DFT results

- Cd5S2Se2Te [Imm2]: GLLB-SC computed band gap 1.06 eV
- Ge₁₃Si [R3m], neutral Ge monovacancy (site 4 of 13), supercell of 42 atoms: DFT-r2SCAN mean outward shift of the defect site's first shell of neighbours -0.306 Å, largest shift of a host atom 0.365 Å
- CuSnO₂ [I4mm]: DFT-PBE density of states within about 0.2 eV of the Fermi level 0.546 states/eV per atom, mean Fermi velocity 3.123 10⁵ m/s, largest spin moment on one atom 0.000 μB
- CdZn₂S₃ [P3m1], As at the S position (next to 1 Cd and 3 Zn), 3.7% As-doped: DFT-PBE lattice constant a 3.962 Å, lattice constant c 9.781 Å, mean distance from the doped site to its 4 nearest neighbours 2.479 Å, change in volume per atom 0.484 %
- ordered In₀.₅Ga₀.₅P [Cm]: GFN1-xTB (tight binding) bulk modulus 72 GPa
- ordered CdSe₀.₅S₀.₅ [P4̄m2]: DFT-PBEsol volume 26.5 Å³ per atom
- MgZn₂O₃(010) [Imm2], 9.8 Å thick: DFT-PBE mean distance to the nearest neighbour 1.942 Å, distance between the film's outermost nuclei 8.068 Å, shortest distance between two atoms 1.870 Å
- BiInSe₂Te [R3m], atomically thin sheet, 2-layer-thick film: DFT-PBEsol (remark: doubtful) electron affinity 4.91 eV
- NaCuZn₂H₆ [Fm3̄m]: DFT-PBE density of states within about 0.4 eV of the Fermi level 0.122 states/eV per atom, highest zone-centre vibration of the computed cell 1584 cm⁻¹, shear modulus (Hill average) 6.77 GPa, Young's modulus (Hill average) 19.60 GPa
- KHg2, (110) film, about 11 Å thick, with In for the outermost Hg: vdW-DF-cx density of states within about 0.2 eV of the Fermi level 0.569 states/eV per atom
- Sc₂VN₃(101̄0) [P3̄m1], 13.3 Å thick: DFT-PBE surface energy 2.29 J/m²
- MoPt₂(001) [Immm], 16.5 Å thick: DFT-PBEsol work function 5.52 eV